Computed values

r2SCAN+rVV10 run on perovskite SrZrO3 with 2 Gd substituting for Sr and 1 Sr vacancy per 8 formula units, configuration: lowest-energy found, stress: none, space group: Pm, axes: pseudocubic (a ≤ b ≤ c) (remark: this method missed its lab check) finished: soft-mode frequency along the a axis = 84 cm⁻¹, soft-mode frequency (E ∥ b) = 230 cm⁻¹, frequency of the soft mode polarized along c = 230 cm⁻¹, relative contribution of the soft mode to the lattice dielectric constant along a = 0.20, soft-mode share of the b-axis lattice permittivity = 0.37, soft-mode share of the c-axis lattice permittivity = 0.13